Task: estimate the CCSD(T)//PBE0-D3(BJ) result for the gas-phase reaction Zr(OH)3 → Zr(OH)2 + OH (remark: not checked against measurements; a ground state's spin is unsure).
Answer: bond dissociation enthalpy at 298 K 551.3 kJ/mol

Task: estimate the ωB97M-V//PBE0-D3(BJ) result for the gas-phase reaction Zn(acac)2(NMe3) → Zn(acac)2 + NMe3 (acac: acetylacetonato) (remark: not checked against measurements).
Answer: bond dissociation enthalpy at 298 K 52.8 kJ/mol, ΔG_rxn at 298 K and 1 bar 9 kJ/mol, ΔG_rxn at 500 K and 1 bar -22 kJ/mol and ΔG_rxn at 700 K and 1 bar -53 kJ/mol